formula; symmetry; system; functional; remark; formation enthalpy [eV]
Y6ZnSe5; C2/m; neutral Se vacancy (site 3 of 3), 36-atom cell, from the pure elements; PET-OMat-S (machine-learned potential); -; 4.00
monoclinic lanthanum gallium antimonide (La4GaSb); C2/c, No. 15; neutral La antisite on the Sb site, relative to the pure elements, supercell of 24 atoms; PET-OMAD-S (machine-learned potential); -; 3.12
cubic V-Mo-Mn compound VMoMn4; F-43m, No. 216; neutral vanadium antisite on the Mo site, relative to the pure elements, supercell of 24 atoms; HSE06 hybrid DFT; doubtful: it includes the strain energy of another functional's geometry; -0.28
orthorhombic CoTeI; Pmmn, No. 59; neutral vacant I site, relative to the pure elements, supercell of 24 atoms; r2SCAN meta-GGA; doubtful: it includes the strain energy of another functional's geometry; 1.77
hexagonal titanium vanadium carbide (Ti3VC2); P63/mmc, No. 194; neutral vanadium antisite on the Ti site (6-fold site), relative to the pure elements, supercell of 48 atoms; MACE-MPA-0 (machine-learned potential); doubtful: the cells may differ in a second way, such as a distortion that only some of them made, so their differences needn't come from the stated change; 0.38
rhombohedral ruthenium; R-3m, No. 166; neutral H interstitial, relative to the pure elements, supercell of 36 atoms; DFT (PBEsol); -; 0.11
Ga8Te4SeS3; Pm; neutral Ga interstitial, 32-atom cell, from the pure elements; PET-OMat-S+D3(BJ) (machine-learned potential); -; 0.81
trigonal Pd-Ni-Ag-In compound Pd2Ni2AgIn5; P3m1, No. 156; neutral vacant Ni site (site 2 of 2), relative to the pure elements, supercell of 30 atoms; r2SCAN meta-GGA; -; 0.32
orthorhombic Cd6S5Se; Pmmm, No. 47; neutral native Cd interstitial, relative to the pure elements, supercell of 24 atoms; WC; doubtful: it includes the strain energy of another functional's geometry; 1.49
Y2IrRh; P4/mmm; neutral Ir vacancy, 32-atom cell, from the pure elements; HSE06 hybrid DFT; doubtful: it includes the strain energy of another functional's geometry; 1.54
monoclinic Ru-Cu-Al compound RuCu4Al5; Cm, No. 8; neutral H interstitial, relative to the pure elements, supercell of 30 atoms; r2SCAN meta-GGA; -; 0.09
SnSi3C2Ge2; C2; neutral Ge vacancy, 32-atom cell, from the pure elements; mBEEF; doubtful: it includes the strain energy of another functional's geometry; 2.42